Q: What does r²SCAN give for K3Ba4AgZr4Nb4O24 [P-43m, #215] (temperature: 300)?
A: The lattice thermal conductivity in its best direction at 300 K by the Boltzmann equation in r2SCAN is 3.90 W/(m K), the mean lattice thermal conductivity with one isotope of each element at 300 K by the Boltzmann equation in r2SCAN is 3.94 W/(m K), the share of the heat-carrying phonons' scattering that is by four-phonon collisions at 300 K by the Boltzmann equation in r2SCAN is 16.6 %, the free path beyond which half of the heat is carried at 300 K by the Boltzmann equation in r2SCAN is 3.8 nm, the lattice thermal conductivity along a at 300 K by the Boltzmann equation in r2SCAN is 3.90 W/(m K) and the lattice thermal conductivity along b at 300 K by the Boltzmann equation in r2SCAN is 3.90 W/(m K).